Simulation summary

1. Ba5Nb4O15 (#164), substitutional nickel impurity at the niobium site (3-fold site), 1 of 4 replaced: rMS-RPBEl total spin moment m_s of the cell 1 Bohr magnetons, largest on-site spin moment 0.307 Bohr magnetons
2. In2GaSb3 (#156), neutral indium vacancy (site 3 of 4), supercell size: 36 atoms, reference: pure elements: PET-OMAD-S (machine-learned potential) defect formation enthalpy ΔH_f 2.08 eV
3. ScAg2Sb (#123), neutral antimony antisite on the scandium site, 32-atom supercell: r²SCAN-L near-Fermi-level density of states (DOS, window half-width ≈ 0.4 eV) 0.320 states/eV per atom
4. Y6Al2C (Fm-3m): PET-OMat-S (machine-learned potential) longitudinal acoustic velocity (polycrystalline average) 5.106 km/s, transverse sound velocity v_t of the polycrystalline aggregate 3.128 km/s, θ_D^el 350.0 K